First-principles data

DFT (PBEsol) run on ScPt₂Ag (I4/mmm, #139), point defect Cd_{Ag}, 1 in 8 finished: density of states within about 0.4 eV of the Fermi level = 0.357 states/eV per atom
hybrid DFT (HSE06) run on Ca₄MgAg (P4/mmm, #123), neutral point defect Agᵢ, 24-atom cell finished: density of states within about 0.4 eV of the Fermi level = 0.695 states/eV per atom
hybrid DFT (HSE06) run on ordered In₀.₅Ga₀.₅S (I4/mcm, #140), neutral point defect Sᵢ, 32-atom cell finished: density of states within about 0.4 eV of the Fermi level = 0.067 states/eV per atom
DFT (r2SCAN) run on Sc6Zn5Sn (Cmmm) finished: density of states within about 0.4 eV of the Fermi level = 0.649 states/eV per atom
DFT (r2SCAN) run on YRh₂NiB (P2/m, #10) finished: density of states within about 0.4 eV of the Fermi level = 0.140 states/eV per atom
r2SCAN+SOC run on PtCuTe₄ (P2/m, #10), neutral point defect V_{Te} (next to 1 Cu and 2 Pt), 48-atom cell finished: density of states within about 0.4 eV of the Fermi level = 0.468 states/eV per atom
DFT (PBEsol) run on Ag₁₂InSn₃ (P4/mmm, #123), neutral point defect V_{Sn} (site 2 of 2), 32-atom cell (remark: doubtful) finished: density of states within about 0.4 eV of the Fermi level = 0.319 states/eV per atom
DFT (PBEsol) run on Au₈Ag₃In₂ (Cmmm, #65), point defect Al_{In}, 1 in 4 finished: density of states within about 0.4 eV of the Fermi level = 0.310 states/eV per atom
DFT (r2SCAN) run on NiAgCu₁₂Ge₂ (Imm2, #44) finished: density of states within about 0.4 eV of the Fermi level = 0.322 states/eV per atom, energy of mixing from AgCu6Ge and NiCu6Ge in the P-6m2 structure = 0.160 meV/atom
DFT (r2SCAN) run on Pd₂Cu₃Ga₈ (Cmmm, #65), point defect Zn_{Ga} (next to 4 Cu, 4 Ga and 2 Pd), 1 in 16 finished: density of states within about 0.4 eV of the Fermi level = 0.295 states/eV per atom
vdW-DF3-opt2 run on YMo₆Se₈ (R3̄, #148) finished: density of states within about 0.4 eV of the Fermi level = 0.329 states/eV per atom
hybrid DFT (HSE06) run on Y8P4Se3 (C2/m), neutral Y vacancy (next to 3 P and 2 Se), 30-atom cell finished: density of states within about 0.4 eV of the Fermi level = 0.276 states/eV per atom